{"formula": "a-SiO2 (4.1 OH/nm²)", "case": "reaction O-H* + Ru(tmm)(CO)3 → O-Ru(CO)3(tmm·H)* (Ru(tmm)(CO)3 = tricarbonyl(trimethylenemethane)ruthenium) at a full inhibitor layer of trimethoxy(phenyl)silane (bound by SiPh(OMe)3 + H* → SiC8H11O2* + CH4O; 2.1 per nm²), cell footprint 1.45 nm², gas pressure set to 10 Pa", "xc": "transition-state theory on rev-vdW-DF2//r²SCAN+rVV10", "remark": "not checked against measurements; one patch of a glass that a learned potential made; the product can fall back, so it assumes a further step that takes 1 s; the slab has a lower form; with estimated vibrations", "log10 of the net rate per site in s⁻¹, ignoring competing reactions (150 °C)": -19.0, "log10 of the net rate per site in s⁻¹, ignoring competing reactions (250 °C)": -18.1, "log10 of the net rate per site in s⁻¹, ignoring competing reactions (350 °C)": -17.5}
{"formula": "low-density a-InGaZnO4 model with ρ = 4.75 g·cm⁻³", "case": "O atom (bonded to 2 Ga and 1 Zn at 1.83 to 1.99 Å), melt-quench model no. 3, without defects", "xc": "r²SCAN with semicore states", "remark": "such values missed their lab check; a learned potential made the glass", "quadrupole coupling C_Q of ¹⁷O [MHz]": 5.29}
{"formula": "otherwise H-covered Si(001)-2×1 with rebonded SB steps", "case": "reaction C2H2(g) → C2H2* (addition to dangling bonds; one C atom bonds to each site) at the two atoms of the upper terrace's last dimer (bare Si and bare Si), 4.73 nm² cell", "xc": "HSE06-D3(BJ)//r²SCAN+rVV10 with a CCSD(T) cluster correction", "remark": "not checked against measurements", "reaction energy (from the separated reactants to the product) [eV]": -2.86}
{"formula": "monoclinic HfO2", "sg": "P21/c", "case": "interstitial H next to interstitial N, net spin 1 μB at charge +1 and 0 μB at charge 0, in a metastable form at charge 0", "xc": "r2SCAN meta-GGA", "remark": "one charge is never the lowest (negative U); such energies were too low in their lab check", "vertical emission energy if radiative (electron capture at charge +1) [eV]": 1.76, "vertical photoionization energy (electron release from charge 0) [eV]": 4.40}